Q: What does HSE06 give for a neutral La antisite on the Zn site (8-fold site) in La2Au3Zn6 (P31m) (33-site supercell, all Δμ = 0 relative to the elemental phases) (remark: doubtful: it includes the strain energy of another functional's geometry)?
A: The formation energy E_f is 1.14 eV.

Q: What does PBEsol give for a neutral C interstitial in Pt3Au2 (P-3m1) (35-atom cell, Au-rich) (remark: doubtful)?
A: The formation energy E_f is 0.88 eV.

Task: estimate the SevenNet-0 (machine-learned potential) result for a neutral La vacancy in a sheet of LaTlI (24-atom cell, from the pure elements).
Answer: formation energy E_f 1.67 eV

Task: estimate the r2SCAN result for a neutral Mg vacancy defect (6-fold site) in MgV2O4 (R3m) (28-site supercell, all Δμ = 0 relative to the elemental phases) (remark: doubtful: it includes the strain energy of another functional's geometry).
Answer: formation energy E_f 3.72 eV

Task: estimate the PET-OMAD-S (machine-learned potential) result for a neutral Te interstitial in GeSb2Te4 (Pbam) (28-atom cell, from the pure elements) (remark: doubtful: it includes the strain energy of another functional's geometry).
Answer: formation energy E_f 0.09 eV

Task: estimate the HSE06 result for a neutral Ag antisite on the Mg site in Mg3Y3IrAgCu (P3) (27-site supercell, all Δμ = 0 relative to the elemental phases) (remark: doubtful: it includes the strain energy of another functional's geometry).
Answer: formation energy E_f -0.04 eV

Task: estimate the HSE06 result for a neutral Au antisite on the Pd site (site 1 of 3) in Pd5AuAg2 (Pbam) (32-site supercell, all Δμ = 0 relative to the elemental phases) (remark: doubtful: it includes the strain energy of another functional's geometry).
Answer: formation energy E_f -0.07 eV

Task: estimate the optB88-vdW result for a neutral N antisite on the C site in Hf2TiCN2 (P-3m1) (24-site supercell, all Δμ = 0 relative to the elemental phases) (remark: doubtful: it includes the strain energy of another functional's geometry).
Answer: formation energy E_f -2.00 eV

Task: estimate the r2SCAN+rVV10 result for a neutral Pt vacancy in a sheet of MnPt2Se6 (27-atom cell, from the pure elements) (remark: doubtful: it includes the strain energy of another functional's geometry).
Answer: formation energy E_f 3.20 eV

Task: estimate the r2SCAN+SOC result for a neutral Zn vacancy (site 4 of 5) in Cd2HgZn5S8 (P1) (32-atom cell, from the pure elements).
Answer: formation energy E_f 4.45 eV

Q: What does r2SCAN+SOC give for a neutral Cu vacancy defect in CuAlSeTe (I212121) (32-site supercell, all Δμ = 0 relative to the elemental phases) (remark: doubtful: it includes the strain energy of another functional's geometry)?
A: The formation energy E_f is 0.32 eV.

Q: What does OFR2 give for a neutral Ni antisite on the Se site in NiSe2V2O10 (P-1) (30-site supercell, all Δμ = 0 relative to the elemental phases) (remark: doubtful: it includes the strain energy of another functional's geometry)?
A: The formation energy E_f is 1.60 eV.

Task: estimate the r2SCAN result for a neutral S vacancy defect in a sheet of InGa3Se3S (48-site supercell, all Δμ = 0 relative to the elemental phases).
Answer: formation energy E_f 3.47 eV

Task: estimate the r2SCAN result for a neutral Mg antisite on the Al site in Mg3Ag4Al (R-3m) (32-site supercell, all Δμ = 0 relative to the elemental phases).
Answer: formation energy E_f -0.16 eV

Q: What does HSE06 give for a neutral Pd vacancy defect (site 1 of 2) in PtPd3Se8 (C2/m) (36-site supercell, all Δμ = 0 relative to the elemental phases) (remark: doubtful: it includes the strain energy of another functional's geometry)?
A: The formation energy E_f is 2.42 eV.

Q: What does HSE06 give for a neutral Pd vacancy defect (next to 2 Mg, 2 Mo and 8 Pd) in MgMoPd6 (P4/mmm) (32-site supercell, all Δμ = 0 relative to the elemental phases) (remark: doubtful: it includes the strain energy of another functional's geometry)?
A: The formation energy E_f is 2.15 eV.

Task: estimate the PBEsol result for a neutral Mg vacancy defect (next to 1 S and 3 Se) in Mg3Zn4S2Se5 (R3m) (42-site supercell, all Δμ = 0 relative to the elemental phases) (remark: doubtful).
Answer: formation energy E_f 4.87 eV

Q: What does HSE06 give for a neutral B antisite on the S site in Nb4B2SnS (P-6m2) (32-site supercell, all Δμ = 0 relative to the elemental phases) (remark: doubtful: it includes the strain energy of another functional's geometry)?
A: The formation energy E_f is 2.30 eV.

Task: estimate the SevenNet-l3i5 (machine-learned potential) result for a neutral Zr vacancy defect (site 4 of 4) in Zr7C2N5 (C2/m) (42-site supercell, all Δμ = 0 relative to the elemental phases).
Answer: formation energy E_f 6.56 eV

Task: estimate the HSE06 result for a neutral Al antisite on the P site (site 2 of 2) in Al3NP2 (P63mc) (48-site supercell, all Δμ = 0 relative to the elemental phases) (remark: doubtful: it includes the strain energy of another functional's geometry).
Answer: formation energy E_f 4.14 eV

Q: What does rVV10 give for a neutral Se vacancy defect (site 1 of 9) in Hf3Ti2Se9Te (P3m1) (45-site supercell, all Δμ = 0 relative to the elemental phases)?
A: The formation energy E_f is 3.50 eV.

Q: What does r2SCAN give for a neutral In antisite on the Sb site in In2B2As3Sb (Cm) (48-site supercell, all Δμ = 0 relative to the elemental phases)?
A: The formation energy E_f is -0.54 eV.

Q: What does r2SCAN+SOC give for a neutral Ti vacancy defect (13-fold site) in Ti6VSb2 (P-62m) (27-site supercell, all Δμ = 0 relative to the elemental phases) (remark: doubtful: it includes the strain energy of another functional's geometry)?
A: The formation energy E_f is 2.23 eV.

Q: What does HSE06 give for a neutral Y vacancy defect (next to 1 Bi, 7 Mg and 6 Y) in Mg5Y6Bi (Immm) (24-site supercell, all Δμ = 0 relative to the elemental phases) (remark: doubtful: it includes the strain energy of another functional's geometry)?
A: The formation energy E_f is 1.64 eV.